CoBaCO2 [P4/mmm, #123] by DFT (PBE) → density of states within about 0.2 eV of the Fermi level 0.706 states/eV per atom, spin polarisation near the Fermi level -45.99 %, largest spin moment on one atom 0.887 μB
TiTaC [P3m1] by WC → density of states within about 0.2 eV of the Fermi level 0.980 states/eV per atom, mean Fermi velocity 2.647 10⁵ m/s
hafnium tungsten oxide HfWO4 [P4/mmm, #123], (110) biaxial strain, ε = +3% by DFT (PBEsol) → density of states within about 0.2 eV of the Fermi level 0.822 states/eV per atom, energy relative to the unstrained cell 31.12 meV/atom, mean in-plane stress, positive in tension 16.09 GPa
LiSn3O4 [Cmmm], at 20 GPa by DFT-LDA (remark: doubtful: it relaxed to a cell whose proportions differ from the given one's by over 8%) → density of states within about 0.2 eV of the Fermi level 0.264 states/eV per atom